First-principles data

ordered Cd0.2Zn0.8S0.6Se0.4 in R3m by HSE06 hybrid DFT → calculated energy band gap 2.3 eV
half-Heusler LaPtBi in F-43m by SCAN → mean atomic volume 27 A^3/atom
InAl2N3 in P3m1, -1.5% uniaxial strain along [0001] by DFT (PBEsol) → mean atomic volume 12 A^3/atom
ordered Sr5Mg0.5Cd0.5 in I4/mmm by HSE06 hybrid DFT → calculated energy band gap 0.0 eV
ScIrSn in F-43m by r²SCAN+rVV10 → calculated energy band gap 0.0 eV
Ga2BAlN3P in Pm by r2SCAN meta-GGA → CBM effective mass 0.25 m₀
AlNbO4 in P21/c by DFT (PBEsol) → lowest ω_opt(Γ) (< 0 if imaginary) -69.25 cm^-1, average electronic part of the relative permittivity 5.384, zero-frequency electronic refractive index (directional average) 2.320
V4CrMn in P4/mmm by HSEsol → calculated energy band gap 0.0 eV
MgP2 in Pna21 by DFT-LDA → CBM effective mass 0.48 m₀
MgMoF6 in R-3 by r2SCAN meta-GGA (remark: doubtful: it relaxed to a cell whose proportions differ from the given one's by over 8%) → lowest ω_opt(Γ) (< 0 if imaginary) 102.8 cm^-1
Y2ScInN4 in P4mm by DFT (PBEsol) (remark: without LO-TO splitting) → highest phonon wavenumber at q = 0 (without LO–TO splitting) 606 cm^-1
InSb2O4Br in P4/mmm by DFT-LDA → energy at which optical absorption first reaches 10 per micrometre 2.811 eV, optical reflectivity at a wavelength of 589 nm 24.39 %, optical constant n at 589 nm 2.949, k at 589 nm 0.080, optical constant n at 193 nm 1.304, k at 193 nm 1.648
Ge3PbC4 in Pm by PET-OMAD-S (machine-learned potential) (remark: doubtful: the cell is unstable against strain in DFT) → bulk modulus B 73 GPa
dhcp Pd, under uniaxial strain of +0.8% in the [11-20] direction by DFT (PBEsol) → D(E) averaged from about 0.2 eV below to about 0.2 eV above EF 2.157 states/eV per atom, avg. Fermi velocity vF 2.384 10⁵ m/s, E_strain 0.417 meV per atom, uniaxial stress σ (positive in tension) 1.014 GPa
Pt7Ni2 in P-31m, at 7.5 GPa by r2SCAN meta-GGA → relative change in volume ΔV/V0 -2.805 %
Be3Hg5S6Se2 in P3m1 by HISS → calculated energy band gap 0.7 eV
ZnYGaSe2STe in P1 by DFT (PBEsol) (remark: without LO-TO splitting) → highest phonon wavenumber at q = 0 (without LO–TO splitting) 348 cm^-1
ordered Hg0.5Zn0.5Se in P63mc by r2SCAN meta-GGA → a-axis lattice constant 4.164 Å, cell length c 13.84 Å, theoretical density 6.775 g/cm3, mean nearest-neighbour (NN) spacing 2.512 Å
ordered In0.2Ga0.6Al0.2N in R3m by SevenNet-l3i5 (machine-learned potential) → elastic constant C44 64.72 GPa, isotropic Poisson ratio (VRH) 0.288, Vickers hardness predicted by an empirical model 11.97 GPa, longitudinal sound velocity vl (polycrystalline) 6.855 km/s, transverse sound velocity vt of the polycrystalline aggregate 3.740 km/s, Debye characteristic temperature from elastic data 537.5 K
Y2Rh2In in Immm by DFT (PBEsol) → Debye characteristic temperature from elastic data 256.3 K
Sr3Hf2PbO9 in P-3m1 by r2SCAN meta-GGA → lowest ω_opt(Γ) (< 0 if imaginary) -140.4 cm^-1, average electronic part of the relative permittivity 4.209, zero-frequency electronic refractive index (directional average) 2.051, Δn (ne − no) -0.002
NiSiO3 in R-3, -2.25% uniaxial strain along [0001] by rigid-ion Morse (force field) → lowest ω_opt(Γ) (< 0 if imaginary) 177.7 cm^-1
BaBTe3 in P1 by DFT (PBEsol) (remark: doubtful) → average electronic part of the relative permittivity 8.606, zero-frequency electronic refractive index (directional average) 2.933
Zr3Ti3Ga2P in P-62m by PET-OMat-S (machine-learned potential) (remark: without LO-TO splitting) → highest phonon wavenumber at q = 0 (without LO–TO splitting) 390 cm^-1
SrCu2SiAs in I4mm by HSE06 hybrid DFT → lowest ω_opt(Γ) (< 0 if imaginary) 75.18 cm^-1
Sc2O2Se in P-3m1 by r2SCAN meta-GGA → mean atomic volume 14 A^3/atom
perovskite KTaO3, under uniaxial strain of +0.5% in the [110] direction by DFT (PBEsol) → E_strain 0.248 meV per atom, uniaxial stress σ (positive in tension) 1.421 GPa
Cu2CdPbS2Te2 in Fmm2, at 2 GPa by r²SCAN+rVV10 → mean atomic volume 25 A^3/atom
ordered CsTaTe0.5S0.5Se2 in P1 by DFT (PBEsol) → theoretical density 6.157 g/cm3, mean nearest-neighbour (NN) spacing 2.699 Å, a-axis lattice constant 6.056 Å, b-axis length 7.450 Å, cell length c 7.548 Å, average Ta-site bond length (5 nearest neighbors) 2.553 Å
Cd2Mn2SeTe3 in P3m1, on the lattice of Cd2Zn2SeTe3 by r2SCAN meta-GGA → lowest ω_opt(Γ) (< 0 if imaginary) 21.82 cm^-1
TiCoSi in P-62m by DFT-LDA → mean atomic volume 12 A^3/atom
CoTeI in Pmmn, under uniaxial strain of +1.6% in the [100] direction by SCAN → calculated energy band gap 0.0 eV